Simulation summary

Q: What does DFT-r2SCAN give for Ti₅Ga₃O (P6₃/mcm)?
A: The logarithmic volume derivative of the magnetic moment is 3.47 and the bulk modulus under hydrostatic loading is 146 GPa.

Q: What does DFT-r2SCAN give for V₂Pd₄Pt₃ (C2/m)?
A: The logarithmic volume derivative of the magnetic moment is 4.52 and the bulk modulus under hydrostatic loading is 207 GPa.

Task: estimate the DFT-r2SCAN result for LaCoN (P42/mmc).
Answer: logarithmic volume derivative of the magnetic moment 1.29 and bulk modulus under hydrostatic loading 129 GPa

Task: estimate the DFT-r2SCAN result for ordered Fe₃Ge₀.₅Si₀.₅ (P4/mmm).
Answer: logarithmic volume derivative of the magnetic moment 0.94 and bulk modulus under hydrostatic loading 147 GPa

Q: What does DFT-r2SCAN give for CaLa6Mg (C2/m)?
A: The logarithmic volume derivative of the magnetic moment is 5.73 and the bulk modulus under hydrostatic loading is 21.0 GPa.

Task: estimate the DFT-r2SCAN result for Mo₂CrFe₃ (R3̄m).
Answer: logarithmic volume derivative of the magnetic moment 2.53 and bulk modulus under hydrostatic loading 173 GPa

Q: What does DFT-r2SCAN give for Co₃Ni₁₂Pt (P4/mmm)?
A: The logarithmic volume derivative of the magnetic moment is 0.52 and the bulk modulus under hydrostatic loading is 216 GPa.

Task: estimate the DFT-r2SCAN result for YCrGa₅ (P4/mmm).
Answer: logarithmic volume derivative of the magnetic moment 0.95 and bulk modulus under hydrostatic loading 75.4 GPa